Computed values

[PW91] CoNi3Cu8 [Pm-3m]: magnetic moment = 0.1 μB/atom
[rSCAN] tetragonal CrInO4Sr [I4mm, no. 107] (remark: not the ground state): density of states within about 0.2 eV of the Fermi energy = 0.105 states/eV per atom, DOS spin polarization near EF = 99.68 %, highest spin moment of any atom = 2.745 μ_B
[HSE06@PBE] ZrOSe [F-43m]: theoretical lowest direct band-gap energy E_dir = 2.592 eV
[DFT-PBEsol] cubic Mg4N4V [P-43m, no. 215], ferromagnetic: mean atomic volume = 12 Å³/atom